[RPBE] dangling bond on a Ga atom back-bonded to two As and one O, near the interface between Al2O3 and GaAs(001) terminated by Ga, 0.8 Å into the GaAs from interface 1, the upper cation-terminated (001) face of GaAs against Al2O3, total charge 0, reaction: Ga-H + H′2 → Ga-H′ + HH′ (remark: one path at one site in one model; not checked against measurements): energy of the final state with respect to the neutral passivated site alone and a free H2 molecule = 1.04 eV
[RPBE] O dangling bond (backed by one Si) near the interface of SiO2 on Si0.75Ge0.25(001) strained to Si, 5.3 Å into the amorphous SiO2 from interface 1, total charge 0, reaction: O-H + H′2 → O-H′ + HH′ (remark: one path at one site in one model; the products have a lower arrangement; the same calculation in HSE06 missed its lab check): energy of the final state with respect to the neutral passivated site alone and a free H2 molecule = 0.20 eV
[HISS] N(Si)2 dangling-bond defect near the interfaces of Si3N4 with the polar faces of GaN, 2.4 Å into the amorphous Si3N4 from interface 2, the N face, (000-1), of GaN against Si3N4, total charge 0, reaction: N-H + H′2 → N-H′ + HH′ (remark: one path at one site in one model; an end point may not be fully relaxed; not checked against measurements): energy of the final state with respect to the neutral passivated site alone and a free H2 molecule = 0.34 eV
[HSE] N DB with two Si back bonds and one Al back bond near the Si3N4/Al0.25Ga0.75N interfaces on the polar faces, 1.2 Å into the amorphous Si3N4 from interface 1, the metal face, (0001), of Al0.25Ga0.75N against Si3N4, total charge 0, reaction: N-H + H′2 → N-H′ + HH′ (remark: one path at one site in one model; an end point may not be fully relaxed; the path dips below its end; not checked against measurements): energy of the final state with respect to the neutral passivated site alone and a free H2 molecule = 1.26 eV
[r²SCAN] threefold-coordinated Ge atom bonded to two Ge and one O, close to the GeO2/Ge(001) interface, 0.9 Å into the Ge from interface 1, total charge 0, reaction: Ge-H + H′2 → Ge-H′ + HH′ (remark: one path at one site in one model; an end point may not be fully relaxed; the path dips below its end; not checked against measurements): energy of the final state with respect to the neutral passivated site alone and a free H2 molecule = 0.17 eV